Relaxed structures from a DFT study of these cases:
- MoCl5 adsorbed on a full inhibitor layer of ethanol (bound by EtOH → C2H5O* + H*; 5.1 per nm²) on bare C54-TiSi2(001)
- the reaction MoCl5 → MoCl4* + Cl* at a full inhibitor layer of ethanol (bound by EtOH → C2H5O* + H*; 5.1 per nm²) on bare C54-TiSi2(001)
- the reaction [C2H5O]* + MoCl5 → Cl* + [C2H5O]MoCl4 at a full inhibitor layer of ethanol (bound by EtOH → C2H5O* + H*; 5.1 per nm²) on bare C54-TiSi2(001)
- MoCl5 adsorbed on a full inhibitor layer of ethanol (bound by EtOH → C2H5O* + H*; 5.1 per nm²), less one molecule per cell, on bare C54-TiSi2(001)
- the reaction [C2H5O]* + MoCl5 → Cl* + [C2H5O]MoCl4* at a full inhibitor layer of ethanol (bound by EtOH → C2H5O* + H*; 5.1 per nm²), less one molecule per cell, on bare C54-TiSi2(001)
- the reaction MoCl5 → MoCl4* + Cl* at a full inhibitor layer of ethanol (bound by EtOH → C2H5O* + H*; 5.1 per nm²), less one molecule per cell, on bare C54-TiSi2(001)

They can include metastable forms and reference structures, such as a clean host or a free molecule. Learned potentials proposed many of the starting structures, and made any amorphous part.

A slab (C12ClH37O6Si64Ti32), relaxed in r2SCAN+rVV10 with the first 48 atoms held:
152
Lattice="12.5473 0 0 -1.763 12.492 0 0 0 25" pbc="T T F"
Si 4.962 0.254 6
Ti 2.242 0.781 6
Si 12.07 1.307 6
Si 9.447 1.816 6
Ti 6.727 2.342 6
Si 4.008 2.869 6
Si 1.384 3.377 6
Ti 11.212 3.904 6
Si 8.493 4.43 6
Si 5.869 4.939 6
Ti 3.15 5.465 6
Si 0.43 5.992 6
Si 10.354 6.5 6
Ti 7.634 7.027 6
Si 4.915 7.553 6
Si 2.292 8.062 6
Ti -0.428 8.588 6
Si 9.4 9.115 6
Si 6.776 9.623 6
Ti 4.057 10.15 6
Si 1.338 10.676 6
Si -1.286 11.184 6
Ti 8.542 11.711 6
Si 5.822 12.238 6
Ti 0 0 8.127
Si 9.828 0.527 8.127
Si 7.204 1.035 8.127
Ti 4.485 1.562 8.127
Si 1.765 2.088 8.127
Si 11.689 2.596 8.127
Ti 8.97 3.123 8.127
Si 6.25 3.65 8.127
Si 3.627 4.158 8.127
Ti 0.907 4.684 8.127
Si 10.735 5.211 8.127
Si 8.112 5.719 8.127
Ti 5.392 6.246 8.127
Si 2.673 6.773 8.127
Si 0.049 7.281 8.127
Ti 9.877 7.808 8.127
Si 7.158 8.334 8.127
Si 4.534 8.842 8.127
Ti 1.815 9.369 8.127
Si -0.905 9.896 8.127
Si 9.019 10.404 8.127
Ti 6.299 10.931 8.127
Si 3.58 11.457 8.127
Si 0.956 11.965 8.127
Si 0.914 8.293 10.244
Ti 8.106 9.361 10.217
Si 9.849 11.477 10.236
Ti 4.538 12.473 10.248
Si 3.604 0.498 10.306
Si 0.925 1.061 10.272
Ti 10.738 1.591 10.309
Si 8.006 2.044 10.273
Si 5.382 2.59 10.294
Ti 2.686 3.128 10.274
Si -0.021 3.644 10.272
Si 9.923 4.198 10.266
Si 4.487 5.177 10.266
Si 1.822 5.724 10.26
Ti 11.635 6.292 10.337
Si 8.895 6.807 10.302
Si 6.295 7.304 10.272
Ti 3.6 7.798 10.291
Si 10.807 8.874 10.274
Si 5.403 9.859 10.282
Si 2.739 10.419 10.26
Ti 0.026 10.945 10.317
Si 7.238 11.923 10.293
Ti 7.189 4.651 10.351
Si 11.281 0.196 12.272
Si 5.999 1.339 12.336
Si 2.996 1.739 12.328
Si -0.428 4.846 12.305
Si 6.711 6.143 12.324
Si 4.123 6.356 12.321
Si 3.039 9.225 12.318
Si 0.427 9.418 12.293
Si 5.008 11.078 12.313
Si 2.201 4.429 12.389
Si 8.63 8.17 12.403
Ti 10.38 10.235 12.409
Si 7.659 10.602 12.382
Si -0.517 12.255 12.439
Si 10.244 2.954 12.474
Si 7.685 3.272 12.522
Ti 8.552 0.682 12.595
Ti 0.485 2.34 12.618
Ti 4.892 3.89 12.603
Ti 9.397 5.492 12.571
Ti 1.441 6.992 12.615
Si 11.17 7.664 12.593
Ti 5.826 8.582 12.65
Ti 2.32 11.707 12.635
H 5.268 0.638 13.514
H 3.8 2.335 13.48
H 1.806 3.551 13.629
H -0.939 11.227 13.668
H 10.325 2.582 13.925
H 7.587 3.557 13.994
H 11.305 7.286 14.036
O 8.412 0.721 14.377
O 5.064 4.057 14.386
O 9.351 5.455 14.353
O 1.386 6.975 14.407
O 5.478 8.55 14.426
O 1.903 11.61 14.383
Cl 0.279 1.923 14.902
H 3.804 7.748 15.278
H -0.621 5.483 15.365
H 3.966 9.5 15.413
H 4.653 11.789 15.431
H 5.71 5.628 15.501
C 4.527 8.555 15.459
H 3.07 1.501 15.556
H 7.134 1.675 15.643
C 5.185 4.669 15.631
H 3.205 5.489 15.578
C 7.874 0.861 15.659
C 9.004 5.37 15.702
C 0.874 6.992 15.711
H 7.877 7.209 15.677
C 1.585 11.865 15.724
H 8.136 4.7 15.789
H 0.157 7.821 15.789
H 4.735 1.019 15.94
H 0.514 11.675 15.866
H 0.91 4.844 15.967
C 3.681 0.798 16.122
C 0.208 5.674 16.051
H 6.214 11.246 16.057
C 5.477 12.049 16.1
C 3.818 4.884 16.249
C 8.685 6.748 16.25
H 9.563 7.394 16.183
H 8.68 1.158 16.343
H 5.808 4.034 16.277
H 9.832 4.906 16.251
H 2.137 11.146 16.346
H 3.314 3.929 16.404
H 1.699 7.201 16.405
C 5.178 8.391 16.818
H 5.679 7.425 16.896
H 5.917 9.174 16.991
H -0.182 5.7 17.072
H 5.091 12.126 17.119
H 3.472 0.944 17.185
H 3.903 5.398 17.21
H 8.38 6.681 17.297
H 4.419 8.45 17.603
